Task: estimate the ωB97X-D3(BJ) result for gaseous SbH(iPr)2⁻ (doublet, anion of: hydridodiisopropylantimony) (remark: the ion is at best metastable).
Answer: Hirshfeld charge of the antimony atom -0.12 e, q_Hirshfeld(terminal H on central Sb) -0.11 e, Hirshfeld charge on each isopropyl ligand -0.38 e, unpaired spin population on antimony from Hirshfeld analysis 0.51, Hirshfeld atomic spin population of the lone hydrogen atom on the central antimony 0.03 and Hirshfeld spin population on each isopropyl ligand 0.23